Computed values

compound	space group	case	functional	remark	γ_surf [J m-2]
Sr3Si2As4	C2/c	(001) surface, 6.2 Å film	DFT-HSE06	doubtful: it includes the strain energy of another functional's geometry	0.4
SmRh2B2C	I4/mmm	(100) surface, 3.8 Å film	DFT-PBEsol	-	2.0
(10-10)-oriented Pd2PtZn3Zr3 surface	P-62m, No. 189	film 18.5 angstroms in thickness	DFT-PBEsol	-	2.0
Cs2HfCl4Br2	C2/m	(100) surface, 19.1 Å film	DFT-HSE06	-	0.1
CaRhSn2	Cmcm	(001) surface, 11.2 Å film	DFT-PBEsol	-	1.1
(100)-oriented AgPd4Sn surface	C2/m, No. 12	film 16.8 angstroms in thickness	DFT-HSE06	doubtful: it includes the strain energy of another functional's geometry	1.3
(110)-oriented Mg3SnZn2 surface	P4/mmm, No. 123	film 11.7 angstroms in thickness	BEEF-vdW	doubtful: it includes the strain energy of another functional's geometry	0.6
(100)-oriented AlRh2Ti surface	I4/mmm, No. 139	film 4.1 angstroms in thickness	HISS	doubtful: it includes the strain energy of another functional's geometry	2.5